DFT results

r2SCAN gives NaAuZn2Sn (I4mm) (lattice parameters set to SrAuZn2Sn values) an average nearest-neighbor distance ⟨d_NN⟩ of 2.801 Å and a ⟨d_NN⟩ (Na site, 16-fold coordination) of 3.526 Å.